Formula; Symmetry; Method; Result
TaPd6Pt; I4/mmm; r²SCAN; "average Bader volume of Ta 12.2 Å^3; average Bader volume of Pd 15.3 Å^3; average Bader volume of Pt 17.2 Å^3"
ZrIr4Si2; Pnma; r²SCAN; "Zr-site Vzz 5.08 ×10²¹ V/m²; EFG asymmetry (Zr) 0.69; Zr quadrupolar coupling constant CQ (absolute value) 21.6 MHz; highest Zr NQR frequency 6.02 MHz"
MgTa2Co3Sb3; Cc; r2SCAN shifted to the HSE06 gap; "theoretical offset of the absorption onset above the band gap 0.30 eV; direct absorption onset at α = 10 μm⁻¹ 2.14 eV; linear absorption coefficient (direct transitions, 589 nm) 8.0 per μm; ideal solar conversion efficiency of a 0.5 micron thick PV cell without phonon-assisted absorption 22.2 %"
Ti4NbPt5; P4/mmm; r²SCAN; absolute local spin moment on Ti including SOC 0.62 μB